compound & case & method & remark & quadrupole coupling C_Q of ¹⁷O [MHz] & field-gradient asymmetry η \\
\hline
amorphous phase of InGaZnO$_{4}$ (270 K/ps quench) & O atom (bonded to 1 In, 1 Ga and 2 Zn; 3.16 Å from the defect) at interstitial H (charge -1; as H on metal; nearest metals Zn at 1.6 Å, Zn at 2.0 Å, In at 2.7 Å, Ga at 2.8 Å and Zn at 3.1 Å) & r2SCAN & such values missed their lab check; a learned potential made the glass; usually not the lowest form at this charge; includes a lasting rearrangement of the glass & 2.39 & 0.85 \\